First-principles data

## Pt2GeSi (space group Pm)
GGA-PBEsol results
density of states N(E) averaged over approximately EF ± 0.4 eV: 0.258 states/eV per atom

## AlP2N3 (space group P3m1)
r²SCAN+D3(BJ) results
density of states N(E) averaged over approximately EF ± 0.4 eV: 0.122 states/eV per atom

## nickel monosilicide (space group Pnma), fixed PtSi cell
revTPSS results
density of states N(E) averaged over approximately EF ± 0.4 eV: 0.399 states/eV per atom

## Fe2CaS4 (space group I41/amd), under 6 GPa
revPBE results
remark: doubtful: the average over energy may be far from the value at the Fermi level itself, and can even change the other way
density of states N(E) averaged over approximately EF ± 0.4 eV: 0.541 states/eV per atom

## SrScCu10 (space group P6/mmm), at 8 GPa
GGA-PBE results
density of states N(E) averaged over approximately EF ± 0.4 eV: 0.486 states/eV per atom

## Ti5ZrN6 (space group C2/m), [100] axis strained uniaxially by +0.5%
DFT-LDA results
density of states N(E) averaged over approximately EF ± 0.4 eV: 0.410 states/eV per atom

## TaTi2HfSi8 (space group Pm)
rVV10 results
density of states N(E) averaged over approximately EF ± 0.4 eV: 0.374 states/eV per atom

## Cd6B2C3O3 (space group Pmm2)
GGA-PBE results
density of states N(E) averaged over approximately EF ± 0.4 eV: 0.193 states/eV per atom

## As2I2F11 (space group C2)
vdW-DF2 results
density of states N(E) averaged over approximately EF ± 0.4 eV: 0.240 states/eV per atom

## Mo3WO8 (space group Cmmm)
RPBE results
density of states N(E) averaged over approximately EF ± 0.4 eV: 0.326 states/eV per atom

## ZrHf2Cr3N6 (space group Amm2), under 12 GPa
GGA-PBEsol results
density of states N(E) averaged over approximately EF ± 0.4 eV: 0.338 states/eV per atom
degree of spin polarisation around EF: 2.74 %
maximum site-projected spin moment: 2.444 μB

## BAlSbAs (space group Pmc21), Pm order with 67% unlike pairs
DFT-LDA results
density of states N(E) averaged over approximately EF ± 0.4 eV: 0.106 states/eV per atom

## MoW3GeSi7 (space group Pmm2), applied [001]–[010] shear of +0.75%
r²SCAN results
density of states N(E) averaged over approximately EF ± 0.4 eV: 0.108 states/eV per atom
E_strain: 0.502 meV atom⁻¹
shearing stress: 1.577 GPa

## Ni2Co4Fe3Si3 (space group P-3m1), +2% biaxial strain parallel to (0001), zero out-of-plane strain
GGA-PBE results
density of states N(E) averaged over approximately EF ± 0.4 eV: 0.863 states/eV per atom
degree of spin polarisation around EF: -50.34 %
maximum site-projected spin moment: 2.835 μB
E_strain: 10.97 meV atom⁻¹
⟨σ∥⟩ (tension positive): 7.592 GPa

## Tl2Ba2CuO6 (space group I4/mmm), -1.5% biaxial strain in the (100) plane
DFT-LDA results
remark: doubtful
density of states N(E) averaged over approximately EF ± 0.4 eV: 0.155 states/eV per atom

## Cr3WO8 (space group Cmmm)
r²SCAN results
density of states N(E) averaged over approximately EF ± 0.4 eV: 0.184 states/eV per atom
degree of spin polarisation around EF: 98.50 %
maximum site-projected spin moment: 2.636 μB

## GeSi8C3 (space group Cm), [001] axis strained uniaxially by +1%
rev-vdW-DF2 results
density of states N(E) averaged over approximately EF ± 0.4 eV: 0.115 states/eV per atom

## V2ScYSi4S4 (space group I4mm), +2.4% biaxial strain parallel to (001), zero out-of-plane strain
GGA-PBEsol results
density of states N(E) averaged over approximately EF ± 0.4 eV: 0.473 states/eV per atom
E_strain: 15.96 meV atom⁻¹
⟨σ∥⟩ (tension positive): 6.623 GPa

## Bi2CoO6 (space group P42/mnm), fixed CoSb2O6 cell
GGA-PBEsol results
density of states N(E) averaged over approximately EF ± 0.4 eV: 0.339 states/eV per atom

## NbWTi2O8 (space group Cm), +1% biaxial strain in the (001) plane
r²SCAN results
density of states N(E) averaged over approximately EF ± 0.4 eV: 0.157 states/eV per atom
E_strain: 2.988 meV atom⁻¹
⟨σ∥⟩ (tension positive): 3.949 GPa

## AuCoTe4 (space group P21/c)
GGA-PBE results
density of states N(E) averaged over approximately EF ± 0.4 eV: 0.507 states/eV per atom

## WV2N3 (space group P-62c)
LAK results
remark: doubtful
density of states N(E) averaged over approximately EF ± 0.4 eV: 0.378 states/eV per atom

## Mn2MgS4 (space group Fd-3m)
GGA-PBEsol results
density of states N(E) averaged over approximately EF ± 0.4 eV: 0.628 states/eV per atom
degree of spin polarisation around EF: -81.41 %
maximum site-projected spin moment: 1.979 μB

## MnGa4 (space group Im-3m), -1.2% biaxial strain in the (001) plane
GGA-PBEsol results
remark: doubtful
density of states N(E) averaged over approximately EF ± 0.4 eV: 0.376 states/eV per atom
E_strain: 3.228 meV atom⁻¹

## Pb8C5Ge3 (space group Pm), under 10 GPa
RPBE results
density of states N(E) averaged over approximately EF ± 0.4 eV: 0.329 states/eV per atom

## VCrSr2O6 (space group P4/mmm), ordered, space group P4/mmm, 67% unlike pairs
GGA-PBE results
density of states N(E) averaged over approximately EF ± 0.4 eV: 0.326 states/eV per atom
degree of spin polarisation around EF: 11.57 %
maximum site-projected spin moment: 2.131 μB
relative energy E_rel (reference: Fm-3m ordering): 7.800 meV atom⁻¹

## Ga2NAs (space group Cm)
DFT-LDA results
density of states N(E) averaged over approximately EF ± 0.4 eV: 0.064 states/eV per atom

## MoW2TaS8 (space group P-6m2), +0.5% equibiaxial strain in (0001)
DFT-LDA results
density of states N(E) averaged over approximately EF ± 0.4 eV: 0.176 states/eV per atom

## MoWNb2S8 (space group Pmm2)
GGA-PBEsol results
remark: doubtful: the average over energy may be far from the value at the Fermi level itself, and can even change the other way
density of states N(E) averaged over approximately EF ± 0.4 eV: 0.439 states/eV per atom

## In9Co2K (space group P6/mmm), under 1 GPa
vdW-DF results
density of states N(E) averaged over approximately EF ± 0.4 eV: 0.456 states/eV per atom

## GeSi2C2Sn (space group P3m1), +1.6% uniaxial strain along [11-20], other dimensions held
GGA-PBEsol results
density of states N(E) averaged over approximately EF ± 0.4 eV: 0.131 states/eV per atom
E_strain: 2.240 meV atom⁻¹
σ_uniaxial (tensile > 0): 2.991 GPa

## ZrRuCo5Ge6 (space group Cmm2), -3% biaxial strain in the (010) plane
GGA-PBE results
density of states N(E) averaged over approximately EF ± 0.4 eV: 0.693 states/eV per atom